At the rev-vdW-DF2 on r2SCAN+rVV10 geometries level, the reaction Si-H + CH3OH → Si-OCH3 + H2 of one molecule with one Si-H bond in hydrogenated amorphous silicon nitride (SiN:H) with 20% H (modelled as Si44N62H26) (lowest found in a search over such bonds) (remark: barely checked against measurements; the glass is a bond-switching model; probably about 0.2 eV too low, to judge by coupled cluster on molecules) shows a transition-state energy (relative to the free gas and the empty glass) of 0.68 eV.

At the HSE06-D3(BJ)//r2SCAN+rVV10 level, the reaction O-H* + Ru(EtCp)2 → O-Ru(EtCp)* + EtCpH (Ru(EtCp)2 = bis(ethylcyclopentadienyl)ruthenium) at a full inhibitor layer of trimethoxy(propyl)silane (bound by Si(nPr)(OMe)3 + H* → SiC5H13O2* + CH4O; 2.5 per nm²) on amorphous HfO$_{2}$ with 6.7 OH/nm² (1.19 nm² cell) (remark: not checked against measurements; from a constrained structure, not a true saddle; one patch of a glass that a learned potential made) shows a transition-state energy (relative to the separated reactants) of 4.31 eV, an activation barrier (from the adsorbed state) of 5.05 eV and a shift of the transition-state energy by the inhibitor (inhibited less uninhibited surface, each at its best site) of 3.58 eV.

At the optB88-vdW//r2SCAN+rVV10 level, the reaction Ru(EtCp)2 → C14H17Ru* + H* (by C-H scission; Ru(EtCp)2 = bis(ethylcyclopentadienyl)ruthenium) at a full inhibitor layer of 1,2-ethanedithiol (bound by ethanedithiol → C2H5S2* + ½ H2; 3.2 per nm²) on Ru(0001) (clean surface) (1.57 nm² cell) (remark: not checked against measurements; the inhibitors move aside, over an unknown barrier) shows a transition-state energy (relative to the separated reactants) of 0.38 eV, an activation barrier (from the adsorbed state) of 1.27 eV and a shift of the transition-state energy by the inhibitor (inhibited less uninhibited surface, each at its best site) of 2.05 eV.

According to rev-vdW-DF2//r2SCAN+rVV10, the reaction O-H* + HfCp2Me2 → O-Hf(C5H5)2Me* + CH4 (HfCp2Me2 = bis(cyclopentadienyl)dimethylhafnium) at a full inhibitor layer of (dimethylamino)trimethylsilane (bound by SiMe3(NMe2) + H* → SiC3H9* + C2H7N; 2.8 per nm²) on amorphous SiO$_{2}$ with 4.1 OH/nm² (1.45 nm² cell) (remark: not checked against measurements; from a constrained structure, not a true saddle; one patch of a glass that a learned potential made; the slab has a lower form; the true top may be higher) has a transition-state energy (relative to the separated reactants) of 2.26 eV, an activation barrier (from the adsorbed state) of 2.76 eV and a shift of the transition-state energy by the inhibitor (inhibited less uninhibited surface, each at its best site) of 2.98 eV.

According to optB88-vdW//r2SCAN+rVV10, the reaction O-H* + Ru(EtCp)2 → O-Ru(EtCp)* + EtCpH (Ru(EtCp)2 = bis(ethylcyclopentadienyl)ruthenium) at a full inhibitor layer of bis(dimethylamino)dimethylsilane (bound by SiMe2(NMe2)2 + H* → SiC4H12N* + C2H7N; 2.0 per nm²) on β-Si$_{3}$N$_{4}$(0001) slab carrying 6.0 OH and 6.0 NH surface groups per nm² (1.50 nm² cell) (remark: not checked against measurements; from a constrained structure, not a true saddle; the slab has a lower form) has a transition-state energy (relative to the separated reactants) of 3.29 eV, an activation barrier (from the adsorbed state) of 4.09 eV and a shift of the transition-state energy by the inhibitor (inhibited less uninhibited surface, each at its best site) of 2.77 eV.

According to PBE0-D3(BJ) on r2SCAN+rVV10 geometries, the reaction B-O + NH3 → B-NH2 + H-O of one molecule with one B-O bond in borosilicate glass with an atomic ratio B:Si = 4:15 (modeled as Si$_{30}$B$_{8}$O$_{72}$) (lowest found in a search over such bonds) (remark: barely checked against measurements; the glass is a bond-switching model; probably about 0.2 eV too low, to judge by coupled cluster on molecules) has a transition-state energy (relative to the free gas and the empty glass) of 0.32 eV.

According to optB88-vdW//r2SCAN+rVV10, the reaction HfI4 → HfI3* + I* at a full inhibitor layer of pyridine (bound by pyridine → C5H4N* + ½ H2; 4.7 per nm²) on Cu(111) (clean surface) (1.48 nm² cell) (remark: not checked against measurements; the inhibitors move aside, over an unknown barrier) has a transition-state energy (relative to the separated reactants) of 0.42 eV, an activation barrier (from the adsorbed state) of 1.19 eV, a shift of the transition-state energy by the inhibitor (inhibited less uninhibited surface, each at its best site) of 2.38 eV and a reaction energy (from the separated reactants to the adsorbed products) of 0.31 eV.

At the optB88-vdW//r2SCAN+rVV10 level, the reaction Ru(tmm)(CO)3 → Ru(tmm)(CO)2* + CO* (Ru(tmm)(CO)3 = tricarbonyl(trimethylenemethane)ruthenium) at a full inhibitor layer of acetic acid (bound by AcOH → C2H3O2* + ½ H2; 7.4 per nm²), less one molecule per cell, on W(110) (clean surface) (1.48 nm² cell) (remark: not checked against measurements; a lower path may exist; an unconfirmed saddle; the inhibitors move aside, over an unknown barrier) shows a transition-state energy (relative to the separated reactants) of 1.92 eV, an activation barrier (from the adsorbed state) of 2.33 eV and a shift of the transition-state energy by the inhibitor (inhibited less uninhibited surface, each at its best site) of 6.47 eV.

According to r2SCAN+rVV10, the reaction [C4H10O3P]* + Mo(cht)(CO)3 → [C4H10O3P]Mo(cht)(CO)2* + CO (Mo(cht)(CO)3 = tricarbonyl(cycloheptatriene)molybdenum) at a full inhibitor layer of butylphosphonic acid (bound by BuPO3H2 → PC4H10O3* + ½ H2; 5.6 per nm²) on clean TiN(100) (1.78 nm² cell) (remark: not checked against measurements; a structure isn't fully relaxed; from a constrained structure, not a true saddle) has a transition-state energy (relative to the separated reactants) of 9.06 eV and an activation barrier (from the adsorbed state) of 9.49 eV.

At the r2SCAN+rVV10 level, the reaction Al-O + NH3 → Al-NH2 + H-O of one molecule with one Al-O bond in HfAl$_{2}$O$_{5}$ (amorphous) (at one 1.79 Å bond picked as typical, with the attacked Al bonded to 4 O, and the leaving O to 1 Al and 2 Hf at angles of 120° and 128° to the bond) (remark: barely checked against measurements; a learned potential made the glass; other bonds change too; probably about 0.2 eV too low, to judge by coupled cluster on molecules; the search is unsure in glasses with a metal; the attacked bond doesn't fully break; a higher saddle may lie on the way) shows a transition-state energy (relative to the free gas and the empty glass) of 2.61 eV.

According to r2SCAN+rVV10, the reaction Si-C + H2O → Si-OH + H-C of one molecule with one Si-C bond in amorphous SiC:H dielectric whose H atomic fraction is 42% (represented by Si$_{40}$C$_{44}$H$_{60}$) (at one 1.9 Å bond picked for a low transition state, with the attacked Si bonded to 4 C, and the leaving C to 4 Si at angles of 86°, 121° and 122° to the bond) (remark: barely checked against measurements; the glass is a bond-switching model; probably about 0.2 eV too low, to judge by coupled cluster on molecules) has a transition-state energy (relative to the free gas and the empty glass) of 1.09 eV and an activation barrier (from the molecule's lowest state beside the bond) of 1.40 eV.

At the rev-vdW-DF2//r2SCAN+rVV10 level, the reaction [C4H9S]* + HfCl4 → Cl* + [C4H9S]HfCl3 at a full inhibitor layer of butanethiol (bound by BuSH → C4H9S* + ½ H2; 5.4 per nm²) on Pt(111) (clean surface) (1.67 nm² cell) (remark: not checked against measurements; from a constrained structure, not a true saddle; the products lie above the transition state) shows a transition-state energy (relative to the separated reactants) of 1.63 eV.

At the PBE0-D3(BJ) on r2SCAN+rVV10 geometries level, the reaction Zr-O + NH3 → Zr-NH2 + H-O of one molecule with one Zr-O bond in ZrO$_{2}$ (amorphous) (mean over 2 typical bonds) (remark: barely checked against measurements; a learned potential made the glass; probably about 0.2 eV too low, to judge by coupled cluster on molecules; the search is unsure in glasses with a metal; the molecule may have easier ways to react; at some sites the attacked bond doesn't fully break; at some sites it includes a lasting rearrangement of the glass) shows a transition-state energy (relative to the free gas and the empty glass) of 2.52 eV.

According to HSE06-D3(BJ)//r2SCAN+rVV10, the reaction Ru(tmm)(CO)3 → Ru(tmm)(CO)2* + CO (Ru(tmm)(CO)3 = tricarbonyl(trimethylenemethane)ruthenium) at a full inhibitor layer of acetic acid (bound by AcOH + OH* → C2H3O2* + H2O; 5.7 per nm²) on wz-CoO(0001) with 5.7 bridging OH nm⁻², as a model of the native oxide on cobalt (1.40 nm² cell) (remark: not checked against measurements; from a constrained structure, not a true saddle) has a transition-state energy (relative to the separated reactants) of 6.06 eV, an activation barrier (from the adsorbed state) of 6.48 eV and a shift of the transition-state energy by the inhibitor (inhibited less uninhibited surface, each at its best site) of 4.87 eV.

At the ωB97M-V//r2SCAN+rVV10 level, the reaction Ru(tmm)(CO)3 → Ru(tmm)(CO)2* + CO (Ru(tmm)(CO)3 = tricarbonyl(trimethylenemethane)ruthenium) at a full inhibitor layer of acetylacetone (enol) (bound by Hacac + OH* → C5H7O2* + H2O; 3.1 per nm²) on amorphous Ta2O5 with 4.7 OH per nm² (1.27 nm² cell) (remark: not checked against measurements; an unconfirmed saddle; one patch of a glass that a learned potential made; the slab has a lower form) shows a transition-state energy (relative to the separated reactants) of 1.06 eV, an activation barrier (from the adsorbed state) of 1.83 eV and a shift of the transition-state energy by the inhibitor (inhibited less uninhibited surface, each at its best site) of 0.42 eV.

According to optB88-vdW//r2SCAN+rVV10, the reaction Ru(C6H6)(chd) → Ru(C6H6)* + chd (with further changes of bonds; Ru(C6H6)(chd) = (benzene)(1,3-cyclohexadiene)ruthenium) on amorphous Al$_{2}$O$_{3}$ with 7.2 OH/nm² (1.11 nm² cell) (remark: r2SCAN+rVV10 missed its lab check on barriers; a lower path may exist; crowded by its periodic images; one patch of a glass that a learned potential made; other bonds change too; the slab has a lower form) has a transition-state energy (relative to the separated reactants) of 0.88 eV.

According to optB88-vdW//r2SCAN+rVV10, the reaction [C4H9O3P]H* + Ru(EtCp)2 → [C4H9O3P]Ru(EtCp)* + EtCpH (Ru(EtCp)2 = bis(ethylcyclopentadienyl)ruthenium) at a full inhibitor layer of butylphosphonic acid (bound by BuPO3H2 + OH* → PC4H10O3* + H2O; 5.6 per nm²), less one molecule per cell, on native copper oxide modeled as Cu$_{2}$O(100) with 5.6 bridging OH nm⁻² (1.43 nm² cell) (remark: not checked against measurements; from a constrained structure, not a true saddle; the reference layer relaxed to a lower form) has a transition-state energy (relative to the separated reactants) of 4.34 eV and an activation barrier (from the adsorbed state) of 5.32 eV.

At the r2SCAN+rVV10 level, the reaction SiH2(NEt2)2 → SiH(NEt2)2* + H* (SiH2(NEt2)2 = bis(diethylamino)silane) at a full inhibitor layer of butanethiol (bound by BuSH → C4H9S* + ½ H2; 5.9 per nm²), less one molecule per cell, on Mo(110) (clean surface) (1.54 nm² cell) (remark: not checked against measurements; from a constrained structure, not a true saddle) shows a transition-state energy (relative to the separated reactants) of 4.62 eV and an activation barrier (from the adsorbed state) of 5.09 eV.

At the RPBE//r2SCAN+rVV10 level, the reaction O-H* + Si(OEt)4 → O-Si(OEt)3* + EtOH (first ligand exchange) on amorphous InGaZnO$_{4}$ with 6.9 OH/nm² (1.16 nm² cell) (remark: r2SCAN+rVV10 missed its lab check on barriers; one patch of a glass that a learned potential made) shows a transition-state energy (relative to the separated reactants) of 1.46 eV, a reverse barrier (from the adsorbed products) of 1.29 eV and an overall barrier (largest rise from any state to a later one, desorption included) of 1.49 eV.

According to r2SCAN+rVV10, the reaction aniline → NHPh* + H* (by N-H scission) on amorphous MoO$_{3}$, OH coverage 4.1 nm⁻² (native MoOx model) (1.46 nm² cell) (remark: this method missed its lab check on barriers; a spin crossing wasn't calculated; its electronic state is in doubt; one patch of a glass that a learned potential made; the path was followed in a higher electronic state) has a transition-state energy (relative to the separated reactants) of 0.34 eV.

According to rev-vdW-DF2 on r2SCAN+rVV10 geometries, the reaction Si-O + H2 → Si-H + H-O of one molecule with one Si-O bond in P-doped amorphous SiO2 (PSG) with eight Si atoms for every P atom (simulation cell Si$_{32}$P$_{4}$O$_{74}$) (at one 1.63 Å bond picked for a low transition state, with the attacked Si bonded to 4 O, and the leaving O to 2 Si at an angle of 127° to the bond) (remark: barely checked against measurements; the glass is a bond-switching model; probably about 0.2 eV too low, to judge by coupled cluster on molecules) has a transition-state energy (relative to the free gas and the empty glass) of 1.98 eV and an activation barrier (from the molecule's lowest state beside the bond) of 2.09 eV.

According to r2SCAN on r2SCAN+rVV10 geometries, the reaction Mg-O + H2O → Mg-OH + H-O of one molecule with one Mg-O bond in MgSiO$_{3}$ (amorphous) (at one 1.91 Å bond picked for a low transition state, with the attacked Mg bonded to 5 O, and the leaving O to 1 Si and 2 Mg at angles of 88° and 170° to the bond) (remark: barely checked against measurements; a learned potential made the glass; other bonds change too; probably about 0.2 eV too low, to judge by coupled cluster on molecules; the search is unsure in glasses with a metal; the attacked bond doesn't fully break) has a transition-state energy (relative to the free gas and the empty glass) of -0.63 eV.

At the HSE06-D3(BJ)//r2SCAN+rVV10 level, the reaction [C2H5O]* + Ru(EtCp)2 → EtCp* + [C2H5O]Ru(EtCp) (Ru(EtCp)2 = bis(ethylcyclopentadienyl)ruthenium) at a full inhibitor layer of ethanol (bound by EtOH + OH* → C2H5O* + H2O; 4.1 per nm²), less one molecule per cell, on amorphous TiO$_{2}$ with 4.1 OH/nm² (1.46 nm² cell) (remark: not checked against measurements; from a constrained structure, not a true saddle; one patch of a glass that a learned potential made; the constraint may raise the top; the products lie above the transition state) shows a transition-state energy (relative to the separated reactants) of 1.93 eV.

According to RPBE//r2SCAN+rVV10, the reaction Ru(cymene)(chd) → Ru(chd)* + cymene* (Ru(cymene)(chd) = (1,3-cyclohexadiene)(p-cymene)ruthenium) on bare C54 TiSi$_{2}$(001) surface (1.57 nm² cell) (remark: r2SCAN+rVV10 missed its lab check on barriers; a higher saddle may lie on the way; a lower path may exist; its electronic state is in doubt; other bonds change too; the saddle covers only part of the step; the saddle may be that of another motion; the slab has a lower form) has a transition-state energy (relative to the separated reactants) of 0.36 eV.

At the ωB97M-V//r2SCAN+rVV10 with a CCSD(T) cluster correction level, the reaction O-H* + SiH3Cl → O-SiH3* + HCl on a-Si$_{2}$N$_{2}$O with NH$_{2}$, OH and NH surface densities of 1.7, 3.4 and 3.4 nm⁻² (1.18 nm² cell) (remark: r2SCAN+rVV10 missed its lab check on barriers; its edge-sharing tetrahedra may be unusually reactive; one patch of a glass that a learned potential made; the slab has a lower form) shows a transition-state energy (relative to the separated reactants) of 0.26 eV.

According to HSE06-D3(BJ)//r2SCAN+rVV10, the reaction O-H* + HfCl4 → O-HfCl3* + HCl at a full inhibitor layer of (dimethylamino)trimethylsilane (bound by SiMe3(NMe2) + H* → SiC3H9* + C2H7N; 2.7 per nm²), less one molecule per cell, on a-WO$_{3}$ surface (4.1 OH nm⁻²) representing the native oxide of tungsten (1.46 nm² cell) (remark: not checked against measurements; from a constrained structure, not a true saddle; one patch of a glass that a learned potential made) has a transition-state energy (relative to the separated reactants) of 0.69 eV, an activation barrier (from the adsorbed state) of 1.98 eV and a shift of the transition-state energy by the inhibitor (inhibited less uninhibited surface, each at its best site) of 1.56 eV.

According to r2SCAN+rVV10, the reaction Si-O + H2O → Si-OH + H-O of one molecule with one Si-O bond in amorphous SiOCN with 11% H (modelled as Si40O40N18C10H14) (at one 1.62 Å bond picked as typical, with the attacked Si bonded to 3 O and 1 N, and the leaving O to 2 Si at an angle of 120° to the bond) (remark: barely checked against measurements; the glass is a bond-switching model; probably about 0.2 eV too low, to judge by coupled cluster on molecules; the attacked bond doesn't fully break) has a transition-state energy (relative to the free gas and the empty glass) of 1.61 eV and an activation barrier (from the molecule's lowest state beside the bond) of 2.26 eV.

According to r2SCAN+rVV10, the reaction Si-O + H2 → Si-H + H-O of one molecule with one Si-O bond in organosilicate glass (SiCOH) with one methyl group to each Si (modelled as Si22C22O33H66) (at one 1.63 Å bond picked as typical, with the attacked Si bonded to 3 O and 1 C, and the leaving O to 2 Si at an angle of 148° to the bond) (remark: barely checked against measurements; the glass is a bond-switching model; probably about 0.2 eV too low, to judge by coupled cluster on molecules) has a transition-state energy (relative to the free gas and the empty glass) of 2.69 eV and an activation barrier (from the molecule's lowest state beside the bond) of 2.67 eV.

According to r2SCAN+rVV10, the reaction Si-CH3 + HF → Si-F + CH4 of one molecule with one Si-CH3 bond in porous organosilicate glass (SiCOH) with two methyl groups to three Si (modelled as Si27C18O45H54) (lowest found in a search over such bonds) (remark: barely checked against measurements; the glass is a bond-switching model; probably about 0.2 eV too low, to judge by coupled cluster on molecules) has a transition-state energy (relative to the free gas and the empty glass) of 1.25 eV.